With HSE06-D3(BJ)//r2SCAN+rVV10, we obtain for the reaction SnCl2(g) → SnCl2* (addition to dangling bonds; the Sn atom bridges the two sites) at the two atoms of one dimer (bare Si and bare Si) on clean Si(001)-2×1 (2.36 nm² cell) (remark: not checked against measurements; other bonds change too) an energy of reaction, from isolated reactants to product of -2.30 eV. Calculations on BBB* → B2* + B* on Al/Sc-terminated Al<sub>3</sub>Sc(111) with r2SCAN+rVV10//rev-vdW-DF2 (remark: not checked against measurements; the surface itself rearranges; an adsorbed atom has sunk below the surface) yield a reaction energy with each species adsorbed separately of -0.78 eV. With rev-vdW-DF2, we obtain for the reaction AlHI* → AlI* + H* on Al/Co-terminated CoAl(110) (remark: this method puts whole depositions too far uphill) a reaction energy with each species adsorbed separately of -0.17 eV. With rev-vdW-DF2, we obtain for the reaction Ti(C2H4)F3* → TiF3* + C2H4* on Al-terminated γ-TiAl(110) (remark: this method puts whole depositions too far uphill) a reaction energy with each species adsorbed separately of 0.70 eV. With r2SCAN+rVV10, we obtain for the reaction O-H* + Mo(NtBu)2(NMe2)2 → O-Mo(NtBu)2(NMe2)* + HNMe2 (Mo(NtBu)2(NMe2)2 = bis(tert-butylimido)bis(dimethylamido)molybdenum) on OH-terminated amorphous Al<sub>2</sub>O<sub>3</sub> (7.2 OH nm⁻²) (2.22 nm² cell) (remark: not checked against measurements; one patch of a glass that a learned potential made; the path is probably at a poor site; the slab has a lower form) a reaction energy from the separated reactants to the adsorbed products of -1.37 eV, a net reaction energy with reactants and products at infinite separation of -0.19 eV and an energy cost of desorbing the volatile by-product of 1.18 eV. Calculations on the reaction Rh(EtCp)(CO)2* → Rh(EtCp)(CO)* + CO* on Rh(111) with rev-vdW-DF2 (remark: this method puts whole depositions too far uphill) yield a reaction energy with each species adsorbed separately of -0.55 eV. With HSE06-D3(BJ)//r2SCAN+rVV10 with a CCSD(T) cluster correction, we obtain for the reaction O-SiH2I* + NH2 → O-SiHI* + NH3 (hydrogen abstraction by a radical; following O-H* + SiH2I2 → O-SiH2I* + HI; the grafted Si is bonded to one O of the surface) on α-cristobalite SiO<sub>2</sub>(101) with a single-silanol density of 4.9 nm⁻² (1.63 nm² cell) (remark: not checked against measurements) a reaction energy after byproduct desorption, relative to the separated reactants of -0.82 eV, an energy of reaction with all products still adsorbed, relative to the isolated reactants of -1.47 eV and an energy change on desorption of the product molecule (adsorbed → gas) of 0.64 eV. Calculations on Ir(CH<sub>2</sub>CHCH<sub>2</sub>)(CO)<sub>3</sub>* + O* -> Ir(CH<sub>2</sub>CCH<sub>2</sub>)(CO)<sub>3</sub>* + OH* on Ir (111) with rev-vdW-DF2 (remark: this method puts whole depositions too far uphill; a bond is so stretched that an adsorbate may be little more than its pieces; a ligand is bound by another atom than usual) yield a reaction energy with each species adsorbed separately of -0.02 eV. With r2SCAN+rVV10//rev-vdW-DF2, we obtain for the reaction CH3C* → CH3* + C* on N-terminated ε-TaN(10-11) (remark: not checked against measurements) a reaction energy with each species adsorbed separately of 0.59 eV. With r2SCAN+rVV10, we obtain for the reaction SiHCl* → SiH* + Cl* (decomposition of an adsorbed fragment; the group's Cl moves to a surface Ge atom that is three or more bonds from its site) bridging neighbouring atoms of two dimers in one row (Ge and Ge) on otherwise clean 1 ML Ge/Si(001)-(2×1) (2.36 nm² cell) (remark: not checked against measurements; a state with two lone dangling bonds may have a lower, spin-polarized form; the initial surface has a lower form) a reaction energy (negative = exothermic) of 0.14 eV. With optB88-vdW//rev-vdW-DF2, we obtain for CH<sub>3</sub>C(CH<sub>3</sub>)N* → CH<sub>3</sub>C(CH<sub>2</sub>)N* + H* on Co/Si-terminated CoSi(100) (remark: not checked against measurements) a reaction energy with each species adsorbed separately of 0.62 eV. Calculations on IrH(PF<sub>3</sub>)<sub>3</sub>* → Ir(PF<sub>3</sub>)<sub>3</sub>* + H* on Al/Ir-terminated IrAl(110) with r2SCAN+rVV10//rev-vdW-DF2 (remark: this method puts whole depositions too far uphill) yield a reaction energy with each species adsorbed separately of -0.16 eV. With r2SCAN+rVV10//rev-vdW-DF2, we obtain for the reaction CH3NH2* → CH3NH* + H* on Si-terminated CoSi2(111) (remark: not checked against measurements) a reaction energy with each species adsorbed separately of -0.38 eV. With optB88-vdW//rev-vdW-DF2, we obtain for the reaction tmm* → CH2C(CH)CH2* + H* on Al-terminated RuAl(100) (tmm: trimethylenemethane) (remark: not checked against measurements) a reaction energy with each species adsorbed separately of 0.68 eV. With RPBE//rev-vdW-DF2, we obtain for the elementary step cyclo[CCHCHCHCHCH]_ads → CHCHCHCHCHC_ads at the N/Ti-terminated TiN(100) surface (remark: not checked against measurements) a reaction energy with each species adsorbed separately of 2.55 eV. Calculations on the reaction CH4* → CH3* + H* on Al-terminated θ-CuAl2(001) precovered with 8.2 CH3 per nm² (1.46 nm² cell) with rev-vdW-DF2 (remark: not checked against measurements; the surface itself rearranges; the layer rearranges into a higher form than its reference, and a lower one may exist) yield a reaction energy with each species adsorbed separately of 1.13 eV. With RPBE//r2SCAN+rVV10, we obtain for the reaction C2H4(g) → C2H4* (addition to dangling bonds; one C atom bonds to each site) at two neighbouring atoms of a step's edge (bare Si and bare Si) on 4H-polytype SiC, (000-1) surface with bilayer steps, remaining dangling bonds terminated by H (2.62 nm² cell) (remark: not checked against measurements; a structure isn't fully relaxed; its electronic state is in doubt) an energy of reaction, from isolated reactants to product of -2.64 eV. With r2SCAN+rVV10, we obtain for the etch step *TiF + *F → TiF2(g) (the Ti is an adatom, and takes F from the terrace) on Ti(0001) with 0.8 F per nm² on its terrace (1.19 nm² cell) (remark: not checked against measurements; r2SCAN+rVV10's magnetism here may be an artefact) a ΔE to the adsorbed final state, prior to desorption of 0.53 eV and a reaction energy with the product kept adsorbed in its lowest-energy geometry found of 0.21 eV. With r2SCAN+rVV10//rev-vdW-DF2, we obtain for the decomposition of adsorbed CH<sub>4</sub> to adsorbed CH<sub>3</sub> and adsorbed H on silicon-terminated TiSi(210) (indexed with b < c < a) (remark: not checked against measurements) a reaction energy with each species adsorbed separately of 0.43 eV. With RPBE//rev-vdW-DF2, we obtain for the reaction Ti(cyclo[CCHCHCHCH])(N(CH3)2)3* → Ti(N(CH3)2)3* + cyclo[CCHCHCHCH]* on Si-terminated C54-TiSi2(111) (remark: this method puts whole depositions too far uphill; the surface itself rearranges) a reaction energy with each species adsorbed separately of 0.04 eV. With rev-vdW-DF2, we obtain for the dissociation of adsorbed SiH<sub>2</sub>Cl into adsorbed SiHCl and H on Ru(0001) (remark: not checked against measurements) a reaction energy with each species adsorbed separately of -0.21 eV. Calculations on cyclo[C(CH<sub>2</sub>CH<sub>3</sub>)(SiI<sub>3</sub>)CHCHCHCH]* decomposition to adsorbed ethylcyclopentadienyl and SiI<sub>3</sub>* over Ni/Si-terminated NiSi(111) with RPBE//rev-vdW-DF2 (remark: not checked against measurements) yield a reaction energy with each species adsorbed separately of -1.34 eV. Calculations on the reaction Ti(CH3CH(CH2)CH3)CpCl2* + H* → TiCpCl2* + CH3CH(CH3)CH3* on Al-terminated Al3Ti(110) with r2SCAN+rVV10//rev-vdW-DF2 (remark: this method puts whole depositions too far uphill; may include the slab's own magnetism) yield a reaction energy with each species adsorbed separately of -1.61 eV. With rev-vdW-DF2//r2SCAN+rVV10, we obtain for the reaction O-H* + Ru(chd)(CO)3 → O-Ru(CO)3(chd·H)* (Ru(chd)(CO)3 = tricarbonyl(1,3-cyclohexadiene)ruthenium) on amorphous HfO2 with 6.7 OH per nm² (1.19 nm² cell) (remark: not checked against measurements; includes a surface proton's move; one patch of a glass that a learned potential made) a reaction energy from the separated reactants to the adsorbed products of 0.81 eV. With r2SCAN+rVV10//rev-vdW-DF2, we obtain for the formation of cyclo[C(CH<sub>3</sub>)(SiH<sub>2</sub>)CHCHCHCH]* and H* from cyclo[C(CH<sub>3</sub>)(SiH<sub>3</sub>)CHCHCHCH]* on the Si termination of PtSi(011) (lattice constants b < a < c) (remark: not checked against measurements) a reaction energy with each species adsorbed separately of -1.35 eV. Calculations on the reaction MoCl5 → MoCl4* + Cl* at a full inhibitor layer of acetylacetone (enol) (bound by Hacac → C5H7O2* + ½ H2; 2.7 per nm²), less one molecule per cell, on bare W(110) (1.48 nm² cell) with optB88-vdW//r2SCAN+rVV10 (remark: not checked against measurements; its electronic state is in doubt; other bonds change too) yield a reaction energy from the separated reactants to the adsorbed products of -5.95 eV. Calculations on the reaction IrH(PF<sub>3</sub>)(a) → Ir(PF<sub>3</sub>)(a) + H(a) on IrSi(011), Si termination, b < a < c axis convention with rev-vdW-DF2 (remark: this method puts whole depositions too far uphill) yield a reaction energy with each species adsorbed separately of 0.36 eV. Calculations on the reaction MoH2(EtCp)2* + O* → MoH2(EtCp)* + cyclo[C(CH2CH3)(O)CHCHCHCH]* on Mo(110) with r2SCAN+rVV10//rev-vdW-DF2 (remark: this method puts whole depositions too far uphill) yield a reaction energy with each species adsorbed separately of 1.19 eV. Calculations on the reaction Al(Me-amd)* → Al* + Me-amd* on Al/Rh-terminated RhAl(110) (Me-amd: N,N'-dimethylacetamidinate) with rev-vdW-DF2 (remark: this method puts whole depositions too far uphill) yield a reaction energy with each species adsorbed separately of 0.95 eV. Calculations on the reaction RuCpEt(CO)2 → Ru(C5H5)Et(CO)* + CO* (RuCpEt(CO)2 = dicarbonyl(cyclopentadienyl)(ethyl)ruthenium) on bare Cu(111) slab (0.88 nm² cell) with RPBE//r2SCAN+rVV10 (remark: not checked against measurements) yield a reaction energy from the separated reactants to the adsorbed products of 1.58 eV. With RPBE//r2SCAN+rVV10, we obtain for the reaction Cl* + H* → HCl(g) (recombinative desorption) at two bonded surface atoms (Al-Cl and N-H) on otherwise unpassivated AlN(10-10) surface (1.23 nm² cell) (remark: not checked against measurements) a reaction energy to the separated products of 2.89 eV. Calculations on the reaction CHCC* → CH* + C2* on Mo/Si-terminated tetragonal MoSi2(110) with rev-vdW-DF2 (remark: not checked against measurements) yield a reaction energy with each species adsorbed separately of -0.93 eV.